* InSn4 intermetallic (Cmmm, No. 65): r²SCAN width of the photon-energy range with hyperbolic dispersion 0.00 eV, mean interband ε″ (800–2500 nm) 56
* BaCa2Mg2 intermetallic (P4/mbm, No. 127): r²SCAN width of the photon-energy range with hyperbolic dispersion 0.00 eV, mean interband ε″ (800–2500 nm) 33
* Y3Rh2Ir (P4/mmm): r²SCAN width of the photon-energy range with hyperbolic dispersion 0.00 eV, mean interband ε″ (800–2500 nm) 41
* La3Au8Al3 intermetallic (C2/m, No. 12): r²SCAN width of the photon-energy range with hyperbolic dispersion 0.00 eV, mean interband ε″ (800–2500 nm) 45
* Ca3RhAg intermetallic (Fmmm, No. 69): r²SCAN width of the photon-energy range with hyperbolic dispersion 0.00 eV, mean interband ε″ (800–2500 nm) 30
* Mg3Ru2Ga3 intermetallic (P-62m, No. 189): r²SCAN width of the photon-energy range with hyperbolic dispersion 0.00 eV, mean interband ε″ (800–2500 nm) 37
* LaIn5 intermetallic (Immm, No. 71): r²SCAN width of the photon-energy range with hyperbolic dispersion 0.00 eV, mean interband ε″ (800–2500 nm) 65
* MgPd2Zn2 (P4/mbm): r²SCAN width of the photon-energy range with hyperbolic dispersion 0.03 eV, mean interband ε″ (800–2500 nm) 26
* IrPd2Al3 (P4/mmm): r²SCAN width of the photon-energy range with hyperbolic dispersion 0.00 eV, mean interband ε″ (800–2500 nm) 26
* Hf2MnPt (P4/mmm): r²SCAN width of the photon-energy range with hyperbolic dispersion 0.00 eV, mean interband ε″ (800–2500 nm) 35
* Sn3Bi2 intermetallic (Immm, No. 71): r2SCAN+rVV10 width of the photon-energy range with hyperbolic dispersion 0.00 eV, mean interband ε″ (800–2500 nm) 72
* Y6C2NSe3 (C2/m, No. 12): r²SCAN width of the photon-energy range with hyperbolic dispersion 0.10 eV, mean interband ε″ (800–2500 nm) 0.16